DFT results

According to r2SCAN with HSE06 band edges, a Zn antisite on the Ga site in defect chalcopyrite zinc gallium selenide (2b site (0, 0, 0.5)) (remark: further charges may be stable) has a (0/-1) defect level above the top of the valence band of 0.49 eV and a (0/-1) defect level below the bottom of the conduction band of 2.03 eV.
At the r²SCAN level, Mo in dilute solid solution in B2 FeCo (remark: it replaces Fe; with a chemical potential of -0.43 eV for the replaced atom) shows a solution energy relative to the elemental solute of 1.15 eV.
At the r2SCAN with HSE06 band edges level, a Nd antisite on the Mo site in β-RbNdMo2O8 shows an E_ZPL (hole capture, initial charge -1) of 3.06 eV, a Franck-Condon shift d_FC for capture of a hole by a center of charge -1 of 1.44 eV, an average phonon energy for hole capture in charge state -1 of 68 meV, a lower bound to the Huang-Rhys S factor for hole capture at a centre in charge state -1 of 21.2, a classical barrier for nonradiative hole capture in charge state -1 of 0.46 eV and a peak emission energy E_em for hole capture at charge -1 (if radiative) of 1.63 eV.
At the r²SCAN level, the (101) surface of LaIrAs [I41md] (ending in La over Ir and, on the other side, ending in La over As) shows a mean surface energy γ of 1.19 J/m^2 and an azimuthally averaged mean surface stress (tensile > 0) of 1.0 N/m.